{"compound": "non-crystalline InGaZnO₄", "system": "In atom (bonded to 6 O; 2.48 Å from the defect) at interstitial H (charge +1; as a hydroxyl; nearest metals Zn at 2.2 Å, Zn at 2.4 Å, In at 2.5 Å, Ga at 2.7 Å and Ga at 2.8 Å)", "method": "LAK on r2SCAN geometries", "remark": "such values missed their lab check, which had only other elements; a learned potential made the glass", "quadrupole coupling C_Q of ¹¹⁵In [MHz]": 88}
{"compound": "amorphous phase of In-Ga-Zn-O with 2:1:1 cation stoichiometry", "system": "In atom (bonded to 5 O and 1 H; to 6 O without the defect; 2.28 Å from the defect) at interstitial H (charge -1; as H on metal; nearest metals In at 1.8 Å, In at 2.3 Å, Zn at 2.4 Å, Zn at 3.0 Å and Zn at 3.1 Å)", "method": "LAK on r2SCAN geometries", "remark": "such values missed their lab check, which had only other elements; a learned potential made the glass; usually not the lowest form at this charge", "quadrupole coupling C_Q of ¹¹⁵In [MHz]": 276}
{"compound": "amorphous In-Ga-Zn oxide (In:Ga:Zn = 5:1:3)", "system": "In atom (bonded to 5 O and 1 H; to 5 O without the defect; 2.42 Å from the defect) at interstitial H (charge -1; as H on metal; nearest metals In at 1.8 Å, In at 2.3 Å, In at 2.4 Å, Zn at 2.7 Å and In at 3.4 Å)", "method": "r2SCAN meta-GGA", "remark": "such values missed their lab check, which had only other elements; a learned potential made the glass; usually not the lowest form at this charge; includes a lasting rearrangement of the glass", "quadrupole coupling C_Q of ¹¹⁵In [MHz]": 360, "field-gradient asymmetry η": 0.41}
{"compound": "amorphous In2O3", "system": "In atom (bonded to 6 O at 2.13 to 2.18 Å), defect-free, quenched sample 1", "method": "r2SCAN with semicore states", "remark": "such values missed their lab check, which had only other elements; a learned potential made the glass", "quadrupole coupling C_Q of ¹¹⁵In [MHz]": -119}
{"compound": "amorphous phase of In-Ga-Zn-O with 4:2:3 cation stoichiometry", "system": "In atom (bonded to 5 O; 3.97 Å from the defect) at an O vacancy holding one H (charge -1; as H on metal; the missing O was bonded to 3 In; nearest metals In at 1.7 Å, In at 2.1 Å, In at 2.3 Å, Ga at 3.0 Å and Zn at 3.1 Å)", "method": "LAK on r2SCAN geometries", "remark": "such values missed their lab check, which had only other elements; a learned potential made the glass; it may ionize in a larger cell; metals trap two of the electrons, and in HSE06 such forms are almost never as stable as charge +1", "quadrupole coupling C_Q of ¹¹⁵In [MHz]": -260}
{"compound": "amorphous In-Zn-O with In:Zn = 1:1", "system": "In atom (bonded to 5 O; 2.73 Å from the defect) at interstitial H (charge +1; as a hydroxyl; nearest metals In at 2.5 Å, In at 2.7 Å, In at 2.7 Å, Zn at 2.8 Å and Zn at 2.9 Å)", "method": "r2SCAN meta-GGA", "remark": "such values missed their lab check, which had only other elements; a learned potential made the glass; includes a lasting rearrangement of the glass; the sign means little, as η is near 1", "quadrupole coupling C_Q of ¹¹⁵In [MHz]": -217, "field-gradient asymmetry η": 0.91}
{"compound": "amorphous In-Ga-O with In:Ga = 3:1", "system": "In atom (with a share of the trapped electrons; neighbours O at 2.05, 2.12 and 2.13 Å; nearest metal In at 2.84 Å; 2.87 Å from the defect) at interstitial H (charge -1; as a hydroxyl; nearest metals In at 2.6 Å, In at 2.7 Å, In at 2.8 Å, In at 2.9 Å and In at 3.1 Å)", "method": "r2SCAN meta-GGA", "remark": "such values missed their lab check, which had only other elements; a learned potential made the glass; it may ionize in a larger cell; metals trap two of the electrons, and in HSE06 such forms are almost never as stable as charge +1; the sign means little, as η is near 1", "quadrupole coupling C_Q of ¹¹⁵In [MHz]": 190, "field-gradient asymmetry η": 0.96}
{"compound": "amorphous phase of In-Ga-Zn-O with 2:2:1 cation stoichiometry", "system": "In atom (bonded to 6 O at 2.07 to 2.34 Å), undefected host, quenched structure no. 1", "method": "LAK on r2SCAN geometries", "remark": "such values missed their lab check, which had only other elements; a learned potential made the glass; the sign means little, as η is near 1", "quadrupole coupling C_Q of ¹¹⁵In [MHz]": -160}